Computed values

1. gas-phase dissociative ionization e⁻ + BMe2(PH3) → BMe2 + PH3⁺ + 2 e⁻: r²SCAN-D4//ωB97X-D3(BJ) (remark: not checked against measurements) thermodynamic energy threshold E_thr at 0 K 10.68 eV